- α-cristobalite SiO2(101) with 4.9 single silanols per nm², reaction O-Hf(NEtMe)3* + AcOH → O-Hf(NEtMe)2(OAc)* + HNEtMe (co-reactant's ligand exchange; following O-H* + Hf(NEtMe)4 → O-Hf(NEtMe)3* + HNEtMe; the grafted Hf is bonded to one O and one OH of the surface), 1.63 nm² cell: ωB97M-V//r²SCAN+rVV10 (remark: not checked against measurements; includes a rearrangement after desorption; other bonds change too) E_des of the gaseous product -0.27 eV
- Mo₂Ni₆P₃ (Pmmn), after r2SCAN structural relaxation, unit cell with a < c < b: GGA-PBEsol average Fermi velocity 1.76 ×10⁵ m/s
- CHC(O)CHO* dissociation to CHC(O)CO* + H* at the (111) surface of copper: RPBE//rev-vdW-DF2 (remark: not checked against measurements) reaction energy for separately adsorbed reactants and products 0.63 eV
- gas-phase reaction Al(CH3)2Cp → Al(cyclo[CCHCHCHCH])(CH3) + CH4: rev-vdW-DF2//PBE0-D3(BJ) (remark: not checked against measurements) ΔH_298K of reaction 194.9 kJ mol⁻¹
- hydroxyl-covered MgO(111) bearing 13.1 bridge-bonded OH per nm², Al atom (bonded to 2 C and Cl, and to O of the surface) of intact adsorbed AlMe2Cl, coverage 1.09 × 10¹⁴ cm⁻²: r²SCAN ΔSCF on r²SCAN+rVV10 geometries (remark: not checked against measurements) chemical shift of the aluminum 2p3/2 binding energy relative to aluminum bound to 2 C and Cl in vapour-phase dimethylaluminium chloride -3.95 eV, initial-state part of the Al 2p3/2 shift (relative to Al bonded to 2 C and Cl in gaseous AlMe2Cl) -2.91 eV, final-state (screening) part of the Al 2p3/2 shift (relative to Al bonded to 2 C and Cl in gaseous AlMe2Cl) -1.04 eV
- antipolar orthorhombic HfO₂ (Pbca) with 3.12 cat.% La, 3.12 cat.% Sc and charge-compensating oxygen vacancies (1.56% of O sites), unstressed, disorder represented by a single Hf₃₀LaScO₆₃ quasirandom cell: HSE06 on r²SCAN+rVV10 geometries (remark: not checked against measurements) calculated electronic band gap (counting any defect levels) 5.24 eV
- ZnCl₂ (P4₂/nmc): r²SCAN+rVV10//rev-vdW-DF2 (remark: not checked against measurements; has imaginary modes) G_f at 200 °C vs. solid Zn and Cl₂ gas at 1 bar (harmonic) -1.158 eV per atom, G_f at 300 °C vs. solid Zn and Cl₂ gas at 1 bar (harmonic) -1.107 eV per atom, G_f at 400 °C vs. solid Zn and Cl₂ gas at 1 bar (harmonic) -1.056 eV per atom
- bare (110)-oriented tungsten surface, C atom (in C2H5; bonded to 2 H and C, and to 3 W of the surface) of reacted EtI (split into C2H5 (on W) and I (on W)), coverage 0.88 × 10¹⁴ cm⁻²: RPBE ΔSCF on r²SCAN+rVV10 geometries (remark: its lab check passed, but had no case like this; other products may be lower) binding energy E_b of the carbon 1s level with respect to the Fermi energy after calibration to one experimental line 284.99 eV
- wurtzite Al₀.₆₇Sc₀.₃₃N doped with Ca on 6.25% of cation sites and charge-compensated by vacancies on 2.08% of the N sites, zero external stress, random alloy modelled by one Al₂₉Sc₁₆Ca₃N₄₇ SQS, no domain walls: r²SCAN+rVV10 electronic (clamped-ion) part of the piezoelectric coefficient e33 -0.41 C/m², internal-strain contribution to the piezoelectric constant e33 2.88 C/m², clamped-ion component C33 of the elastic tensor 348 GPa
- the reaction SiCl* → Cl* + Si* on Si-terminated NbSi2(10-12): RPBE//rev-vdW-DF2 activation barrier relative to the adsorbed reactant 0.83 eV
- InGaZnO₄ with an amorphous structure, Ga atom (with a share of the trapped electrons; neighbours O at 1.87, 1.92 and 1.96 Å; nearest metal Zn at 2.35 Å; 2.56 Å from the defect) at interstitial H (charge -1; as a hydroxyl; nearest metals Zn at 2.3 Å, Zn at 2.5 Å, Ga at 2.6 Å, Zn at 2.6 Å and Ga at 2.7 Å): r²SCAN (remark: such values missed their lab check; a learned potential made the glass; metals trap two of the electrons, and in HSE06 such forms are almost never as stable as charge +1) quadrupole interaction constant C_Q of the ⁷¹Ga nucleus -21.8 MHz, η (EFG) 0.47
- hydroxylated m-ZrO₂(-111) with 4.5 bridging OH/nm², reaction O-H* + Hf(NMe2)4 → O-Hf(NMe2)3* + HNMe2 (Hf(NMe2)4 = tetrakis(dimethylamido)hafnium) at a full inhibitor layer of butanethiol (bound by BuSH + OH* → C4H9S* + H2O; 3.0 per nm²), 1.33 nm² supercell, gas pressure 10 Pa: transition-state theory on rev-vdW-DF2//r²SCAN+rVV10 (remark: not checked against measurements; with estimated vibrations) log10(net TOF / s⁻¹) at 150 °C, without competing reactions -16.7, log10(net TOF / s⁻¹) at 250 °C, without competing reactions -15.1, log10(net TOF / s⁻¹) at 350 °C, without competing reactions -14.0
- chlorine-terminated Ge(110) surface, reaction H2(g) + Cl* → H* + HCl(g) (exchange with a surface group; the two bonds swap partners) at a surface Ge atom, slab model with a 1.36 nm² lateral cell: transition-state theory on ωB97M-V//r²SCAN+rVV10 with a CCSD(T) cluster correction (remark: not checked against measurements; a higher saddle may lie on the way; includes the strain of a crowded layer) lg(r/s⁻¹) per free surface site, gas → TS, 1 Torr, 300 °C -14.2, lg(r/s⁻¹) per free surface site, gas → TS, 1 Torr, 400 °C -11.5, lg(r/s⁻¹) per free surface site, gas → TS, 1 Torr, 500 °C -9.5
- bare (111)-oriented rhodium surface, Cl atom (bonded to 3 Rh of the surface; one of 2 alike) of reacted InCl3 (split into ClIn (on Rh) and 2 × Cl (on Rh)), coverage 1.01 × 10¹⁴ cm⁻²: RPBE ΔSCF on r²SCAN+rVV10 geometries (remark: its lab check passed, but had no case like this; other products may be lower) binding energy E_b of the chlorine 2p3/2 level with respect to the Fermi energy after calibration to one experimental line 198.71 eV
- AlCpI adsorbed on Al/Ir-terminated IrAl(110): rev-vdW-DF2 d(Al_ads–Ir_surf), shortest 2.52 Å, shortest bond between an Al atom of the adsorbate and an Al atom of the surface 2.56 Å, d(C_ads–Ir_surf), shortest 2.22 Å, d(C_ads–Al_surf), shortest 2.35 Å, longest C-C bond length in the adsorbate 1.52 Å, Al–C bond distance in the adsorbate 2.17 Å
- gaseous RuCl2Br, name: bromodichlororuthenium: ωB97X-D3(BJ) distance between the central Ru atom and a coordinating Cl atom 2.198 Å, Ru–Br distance 2.294 Å, bromine–ruthenium–chlorine angle 104 degrees, angle between two Ru–Cl bonds 152 degrees